Calculated properties

With DFT (PBEsol), we obtain for Cs5AuO2Te (space group P4/mmm) (remark: doubtful) a mean high-frequency relative permittivity of 3.822 and a long-wavelength index of refraction (isotropic average) of 1.955. With HLE16, we obtain for TiNiGe half-Heusler (remark: doubtful) a mean high-frequency relative permittivity of 28.52 and a long-wavelength index of refraction (isotropic average) of 5.340. Calculations on RbK4CuSb2 (space group R-3m) with AK13 yield a mean high-frequency relative permittivity of 4.588 and a long-wavelength index of refraction (isotropic average) of 2.142. With DFT (PBEsol), we obtain for SrAg2Te2 (space group C2/c) (remark: doubtful) a mean high-frequency relative permittivity of 8.881 and a long-wavelength index of refraction (isotropic average) of 2.980. With AM05, we obtain for CsRbBrI (space group P4/mmm) (-1% uniaxial strain along [100]) a mean high-frequency relative permittivity of 2.692 and a long-wavelength index of refraction (isotropic average) of 1.641. With DFT (PBEsol), we obtain for RbNaBa2P2 (space group P-4m2) (remark: doubtful) a mean high-frequency relative permittivity of 6.672 and a long-wavelength index of refraction (isotropic average) of 2.583. Calculations on CsNa2PSe4 (space group I-42m) with AK13 yield a mean high-frequency relative permittivity of 3.327, a long-wavelength index of refraction (isotropic average) of 1.824 and a signed birefringence (nε − nω) of 0.013. With DFT (PBEsol), we obtain for BaSrSbCl (space group R3m) (remark: doubtful) a mean high-frequency relative permittivity of 7.134 and a long-wavelength index of refraction (isotropic average) of 2.671. Calculations on Cs2UO2I4 (space group C2/m) with PBEsol+U yield a mean high-frequency relative permittivity of 3.571 and a long-wavelength index of refraction (isotropic average) of 1.890. Calculations on RbScO2 (space group R-3m) with DFT-LDA yield a mean high-frequency relative permittivity of 4.107, a long-wavelength index of refraction (isotropic average) of 2.026 and a signed birefringence (nε − nω) of -0.139. With DFT (PBEsol), we obtain for CdSbSe2Cl (space group C2/m) (remark: doubtful) a mean high-frequency relative permittivity of 10.10 and a long-wavelength index of refraction (isotropic average) of 3.178. With DFT (PBEsol), we obtain for Li2MgCdSb2 (space group P-4m2) (remark: doubtful) a mean high-frequency relative permittivity of 11.87 and a long-wavelength index of refraction (isotropic average) of 3.446.